DFT results

- amorphous Ga-Zn oxide (Ga:Zn = 1:2), O atom (of a hydroxyl; neighbours Zn at 2.06 Å (which has 4 O), Zn at 2.21 Å (4 O), Zn at 2.30 Å (5 O); H at 0.973 Å; 0.97 Å from the defect) at interstitial H (charge +1; as a hydroxyl; nearest metals Zn at 2.5 Å, Zn at 2.5 Å, Zn at 2.7 Å, Zn at 2.9 Å and Zn at 3.2 Å): HSE06 ΔSCF on r²SCAN geometries (remark: a learned potential made the glass; includes a lasting rearrangement of the glass; without the cell's charged background, about 0.2 eV higher per unit of positive charge) O 1s core-level binding energy shift relative to the O average in the defect-free film 1.05 eV
- anatase TiO2 with 1 Be for Ti and 1 W for Ti in 8 formula units, lowest arrangement found, stress-free, space group P1, the ideal anatase cell's axes a ≤ b: PBEsol on r²SCAN+rVV10 geometries (remark: not checked against measurements) average BEC of W along a 5.99 e, average Z*bb(W) 6.04 e, average c-axis Born charge of tungsten 7.36 e, average BEC of O along a -2.93 e, average Z*bb(O) -2.98 e, average c-axis Born charge of oxygen -2.63 e
- a-GaZnO (Ga:Zn = 2:1), O atom (bonded to 3 Ga; 3.23 Å from the defect) at interstitial H (charge -1; as H on metal; nearest metals Ga at 1.6 Å, Zn at 1.8 Å, Ga at 2.9 Å, Ga at 3.2 Å and Zn at 3.2 Å): r2SCAN meta-GGA (remark: such values missed their lab check; a learned potential made the glass; usually not the lowest form at this charge; includes a lasting rearrangement of the glass) NQCC C_Q for ¹⁷O 5.90 MHz, asymmetry ηQ of the quadrupole coupling tensor 0.36
- β-Si₃N₄(0001) slab capped with 6.0 NH₂/nm² and 6.0 NH/nm², etch step (*N)SnF3 + HF(g) → *NH + SnF4(g) (HF breaking the last Sn-N back bond; once the site has reacted with 2 HF; Sn in place of the reacting Si atom; the site also has a dative bond to *NH; the site also has a dative bond to *NH2), 1.50 nm² cell: transition-state theory on rev-vdW-DF2//r²SCAN+rVV10 (remark: r2SCAN+rVV10 missed its lab check on barriers; the products lie above the transition state) log10 of the reaction rate per free site in s⁻¹ from the gas phase at 1 Torr and 250 °C -1.5, log10 of the reaction rate per free site in s⁻¹ from the gas phase at 1 Torr and 600 °C 0.1, base-10 logarithm of the first-order rate constant in s⁻¹ for reaction of the adsorbed reactant at 25 °C -5.6, base-10 logarithm of the first-order rate constant in s⁻¹ for reaction of the adsorbed reactant at 250 °C 2.1, base-10 logarithm of the first-order rate constant in s⁻¹ for reaction of the adsorbed reactant at 600 °C 6.2
- amorphous Al2SiO5, reaction Si-O + HF → Si-F + H-O of one molecule with one Si-O bond, mean over 2 typical bonds: rev-vdW-DF2 on r²SCAN+rVV10 geometries (remark: barely checked against measurements; a learned potential made the glass; probably about 0.2 eV too low, to judge by coupled cluster on molecules; the search is unsure in glasses with a metal; the molecule may have easier ways to react; at some sites it includes a lasting rearrangement of the glass) ETS (vs. free gas + empty glass) 0.98 eV
- aqueous ring-opening hydrolysis of Si(OH)₂NH(SiH₂NH)₃ (a cluster representing silicon nitride) via H₃PO₄-assisted Si–N cleavage at Si(OH)₂-NH, 3 further explicit waters, etchant at 1 mol/L, associative path: ωB97M-V/SMD//B3LYP-D4 (remark: this method missed its lab check; ωB97M-V's Si-N barriers are far below those from measured etch rates) ΔG‡ component at 25 °C from the electronic energy in vacuum 0.8 kJ/mol, continuum solvation contribution to ΔG‡ at 25 °C -20.2 kJ/mol, zero-point energy contribution to the Gibbs free energy of activation at 25 °C 13.9 kJ/mol, thermal enthalpy contribution to ΔG‡ at 25 °C -4.9 kJ/mol, -TΔS term in the Gibbs free energy barrier at 25 °C 67.8 kJ/mol
- free pair of neutral beryllium and lead atoms, lowest electronic state found, relative to the separate atoms: scalar-relativistic Hartree-Fock (remark: not checked against measurements; lacks spin-orbit coupling, which matters here) interatomic potential at 0.8 Å 127.6 eV, interatomic potential at 0.9 Å 81.67 eV, interatomic potential at 1 Å 53.84 eV, interatomic potential at 1.1 Å 36.35 eV, interatomic potential at 1.2 Å 25.04 eV, interatomic potential at 1.3 Å 17.50 eV
- Cl/Si(001)-(2×1) with one subsurface C atom under the active site, reaction SiCl2(g) + Cl* → SiCl3* (insertion in a surface bond) at a surface Si atom, 2.36 nm² cell: transition-state theory on r²SCAN+rVV10 (remark: not checked against measurements) log10 of the reaction rate per free site in s⁻¹ from the gas at 1 Torr and 400 °C 0.5, log10 of the reaction rate per free site in s⁻¹ from the gas at 1 Torr and 600 °C 0.7, log10 of the reaction rate per free site in s⁻¹ from the gas at 1 Torr and 800 °C 0.8, log10 of the reaction rate per free site in s⁻¹ from the gas at 1 Torr and 1000 °C 1.0, log₁₀ of the first-order rate constant for reaction from the adsorbed state, in s⁻¹, at 400 °C 9.2, log₁₀ of the first-order rate constant for reaction from the adsorbed state, in s⁻¹, at 600 °C 9.7
- gas-phase reaction TaF4Br → TaF4 + Br: a collision-limit estimate on CCSD(T)//PBE0-D3(BJ) (remark: not checked against measurements) upper limit of log10 k∞ (k∞ in s⁻¹) at 200 °C -21.4, upper limit of log10 k∞ (k∞ in s⁻¹) at 300 °C -14.7, upper limit of log10 k∞ (k∞ in s⁻¹) at 400 °C -10.0
- clean Mo(110) surface, C atom (in C2H5; bonded to 3 H and C, and to Mo of the surface) of reacted EtI (split into C2H5 (on Mo) and I (on Mo)), coverage 0.89 per nm²: PBEsol ΔSCF on r²SCAN+rVV10 geometries (remark: its lab check passed, but had no case like this; other products may be lower) binding energy Eb of the carbon 1s level with respect to the Fermi energy after calibration to one experimental line 285.19 eV
- one N atom replacing one O atom in amorphous In-Ga-Zn oxide (In:Ga:Zn atomic ratio 10:1:1), at an O site originally bonded to Ga at 1.84 Å, In at 2.04 Å, In at 2.14 Å: HSE06 (relaxed in HSE06) (remark: a learned potential made the glass; not checked against measurements, and a related check on crystals missed; one site in one model) (+1/0) charge transition level below the CBM 0.54 eV, (0/-1) charge transition level below the CBM 0.73 eV, (+1/-1) charge transition level above the VBM 1.48 eV, (+1/0) charge transition level above the VBM 1.57 eV, (0/-1) charge transition level above the VBM 1.38 eV
- surface-bound SiCH₂CHCH₂ on IrSi (011) in the b < a < c axis setting, Si-terminated: rev-vdW-DF2 shortest C–Si bond length between adsorbate and surface 1.94 angstrom, shortest Si–Ir bond length between adsorbate and surface 2.47 angstrom, shortest Si(adsorbate)–Si(surface) bond length 2.48 angstrom, d(C–H) in the adsorbate 1.10 angstrom, max. C-C bond length (adsorbate) 1.57 angstrom, d(C–Si) in the adsorbate 1.93 angstrom
- the gas-phase dissociative electron attachment e⁻ + ZnMe(CH2Ph) → Zn(CH2Ph)⁻ + CH3: ωB97M-V//ωB97X-D3(BJ) (remark: not checked against measurements) thermochemical threshold at 0 K 1.78 eV
- gaseous Zn(OEt)2⁻, doublet, anion of: diethoxozinc: ωB97X-D3(BJ) E_ZPE 3.753 eV
- non-crystalline In₂O₃, O atom (bonded to 3 In; 2.74 Å from the defect) at interstitial H (charge -1; as H on metal; nearest metals In at 1.8 Å, In at 2.2 Å, In at 2.8 Å, In at 3.4 Å and In at 3.5 Å): r2SCAN meta-GGA (remark: such values missed their lab check; a learned potential made the glass; usually not the lowest form at this charge) NQCC C_Q for ¹⁷O 5.38 MHz, asymmetry ηQ of the quadrupole coupling tensor 0.52
- Si₄₀C₄₄H₆₀ model of a-SiC:H at 42 at% H, one H2 molecule, at one cell's lowest site, centred 2.37 Å from the nearest atom of the undisturbed glass, closest contact H to H 2.11 Å: r²SCAN on r²SCAN+rVV10 geometries (remark: not checked against measurements; the glass is a bond-switching model) solution energy (relative to the free gas, negative if bound) 0.01 eV
- Si₀.₅Ge₀.₅ (100) (2x1, H termination, 1 H/dimer atom), reaction Si-H* + TiCl4 → Si-TiCl3* + HCl (ligand exchange on a hydrogen-ended surface), 1.22 nm² cell: transition-state theory on HSE06-D3(BJ)//r²SCAN+rVV10 with a ωB97M-V cluster correction (remark: not checked against measurements; one random arrangement of the alloy) log₁₀ of the first-order rate constant for reaction from the adsorbed state, in s⁻¹, at 300 °C -1.2, log₁₀ of the first-order rate constant for reaction from the adsorbed state, in s⁻¹, at 400 °C 0.9
- monoclinic (P21/c) HfO2 with Ti on 12.5% of the cation sites, stress-free, one quasi-random Hf28Ti4O64 cell: r2SCAN meta-GGA (remark: not checked against measurements) energy difference from the polar Pca2_1 phase, E − E(Pca2_1) -67.5 meV per formula unit
- surface reaction Sc(CH₃)I₂* + H* ⟶ ScI₂* + CH₄* on the Al/Sc-terminated Al₃Sc(111) slab: rev-vdW-DF2 (remark: this method missed its lab check; the saddle is only one stage's, and another may be higher; DFT didn't follow the whole path) activation energy relative to the separately adsorbed reactants 0.82 eV
- the gas-phase ligand exchange BCl3 + AlI3 → BCl2I + AlClI2: PBE0-D3(BJ)//ωB97X-D3(BJ) (remark: not checked against measurements) enthalpy of the singlet transition state for step 2 of 2 relative to the separated reactants at 298 K -11.4 kJ/mol
- CH2N adsorbed on Si/Ti-terminated C54-TiSi2(131) (axes a < b < c): rev-vdW-DF2 net charge of the adsorbed species by Bader analysis -1.50 e, Δφ on adsorption at 1.11 nm² per adsorbate -0.01 eV, highest adsorbate normal-mode frequency (harmonic approximation) 3046 cm^-1
- gaseous BH2, name: boron dihydride: CCSD(T)//ωB97X-D3(BJ) (remark: not checked against measurements; a ground state's spin is unsure) adiabatic electron affinity (EA_a) 0.26 eV, VDE of the anion 0.25 eV
- reaction of F⁻ with the GeH(GeH₃)(OH)–H cluster model of Ge that breaks the Ge–H bond in water, 3 further explicit waters, etchant at 1 mol/L, associative path: ωB97M-V/SMD//B3LYP-D4 (remark: this method missed its lab check) ΔG(separated reactants → reactant complex) at 25 °C 28.3 kJ/mol, Gibbs free energy of the first transition state (Ge-F bond formation) relative to the separated reactants at 25 °C 101.8 kJ/mol, relative Gibbs energy of intermediate 1 (adduct, 25 °C, separated reactants = 0) 62.3 kJ/mol, ΔG of the second intermediate vs. separated reactants (bond broken, new group bound to the center, 25 °C) 141.7 kJ/mol, relative Gibbs energy of the post-reaction complex (25 °C, separated reactants as zero) 27.0 kJ/mol
- the aqueous reaction NH2OH + Si(OH)(OSiH3)3 → Si(OH)(ONH2)(OSiH3)2 + SiH3(OH), undissociated molecules at 1 mol/L in pure water, no explicit solvent: ωB97M-V/SMD//B3LYP-D4 (remark: checked against only a few measurements) ΔG at 25 °C 15.9 kJ/mol, ΔE_elec of reaction 14.3 kJ/mol